First-principles data

Calculations on the gas-phase ion-pair formation e⁻ + InMe2(OCH2CF3) → InMe2⁺ + OCH2CF3⁻ + e⁻ with r²SCAN-D4//ωB97X-D3(BJ) (remark: not checked against measurements) yield a 0 K thermochemical threshold energy of 7.04 eV.
Calculations on the gas-phase dissociative ionization e⁻ + ScCl2(OEt) → ScCl2⁺ + OEt + 2 e⁻ with ωB97M-V//ωB97X-D3(BJ) (remark: not checked against measurements; a structure keeps a stray imaginary mode) yield a 0 K thermochemical threshold energy of 12.13 eV.
With ωB97M-V//ωB97X-D3(BJ), we obtain for the gas-phase dissociative ionization e⁻ + MoCp(OMe)2 → Mo(OMe)2 + Cp⁺ + 2 e⁻ (remark: not checked against measurements; a ground state's spin is unsure) a 0 K thermochemical threshold energy of 11.95 eV.
With B2GP-PLYP-D3(BJ)//ωB97X-D3(BJ), we obtain for formation of a rearranged SiF2(OCH2CF3)⁺ ion via e⁻ + SiF3(OCH2CF3) → SiF2(OCH2CF3)⁺ + F + 2e⁻ in the gas phase (remark: not checked against measurements) a 0 K thermochemical threshold energy of 13.46 eV.
With PBE0-D3(BJ)//ωB97X-D3(BJ), we obtain for the CH2⁺ + CH⁻ channel in the electron-impact ion-pair dissociation of gas-phase C2H3 (parent molecule: vinyl radical) (remark: not checked against measurements) a 0 K thermochemical threshold energy of 16.26 eV.
With B2GP-PLYP-D3(BJ)//ωB97X-D3(BJ), we obtain for the formation of the loosely bound complex NFBr⁻ and a free Br atom by DEA to NFBr2 in the gas phase (remark: not checked against measurements) a 0 K thermochemical threshold energy of -0.90 eV.
Calculations on the gas-phase dissociative ionization e⁻ + GeH2(tBu) → GeH(tBu)⁺ + H + 2 e⁻ with ωB97M-V//ωB97X-D3(BJ) (remark: not checked against measurements) yield a 0 K thermochemical threshold energy of 10.11 eV.
Calculations on the reaction TiH3(SH)(g) + e⁻ → TiH3⁺(g, rearranged) + SH(g) + 2e⁻ with B2GP-PLYP-D3(BJ)//ωB97X-D3(BJ) (remark: not checked against measurements) yield a 0 K thermochemical threshold energy of 10.33 eV.
Calculations on ion-pair production in the gas phase (e + Mo(CO)5(PH3) → CO⁺ + Mo(CO)4(PH3)⁻ + e) with B2GP-PLYP-D3(BJ)//ωB97X-D3(BJ) (remark: not checked against measurements) yield a 0 K thermochemical threshold energy of 14.25 eV.
Calculations on the gas-phase dissociative ionization e⁻ + Te(iPr)Cl → TeCl⁺ + iPr + 2 e⁻ with PBE0-D3(BJ)//ωB97X-D3(BJ) (remark: not checked against measurements) yield a 0 K thermochemical threshold energy of 10.88 eV.
Calculations on fragmentation of a free AgS molecule into the Ag⁻ anion and atomic sulfur upon electron capture with r²SCAN-D4//ωB97X-D3(BJ) (remark: not checked against measurements) yield a 0 K thermochemical threshold energy of 1.22 eV.
With r²SCAN-D4//ωB97X-D3(BJ), we obtain for O-atom loss on electron ionization of gaseous AlOCl2 (products: AlCl2⁺ + O + 2 e⁻) (remark: not checked against measurements) a 0 K thermochemical threshold energy of 12.55 eV.